Simulation summary

Task: estimate the HSE06 result for trigonal AgAlSe2 (silver aluminium selenide) (No. 156).
Answer: computed minimum direct band gap 2.005 eV
Experimentally, AgAlSe2 (chalcopyrite, I-42d) has a band gap of 2.55 eV.

Q: What does PBEsol+SOC give for cubic Ge6SiO8 (No. 216)?
A: The computed minimum direct band gap is 2.540 eV.